Computed values

| Compound | Space group | System | Method | Remark | Equilibrium activation energy of diffusion by Zr vacancies, from its most stable site (Zr-rich) [eV] | Equilibrium activation energy of diffusion by Zr vacancies, from its most stable site (B-rich) [eV] |
|---|---|---|---|---|---|---|
| ZrB2 | P6/mmm | dissolved Hf, rich limits set by the pure elements or spontaneous vacancies, ignoring other compounds | PBEsol on r2SCAN geometries | the same calculation in r2SCAN missed its lab check; may not be converged with the cell's size; this route is in doubt | 12.01 | 8.77 |